Crystal	Symmetry	Theory	Remark	Lowest phonon frequency ω_min (imaginary shown as negative) [cm-1]	Highest lattice vibrational frequency [cm-1]
CuSnTm	P63/mmc	r²SCAN	has imaginary modes	-109	221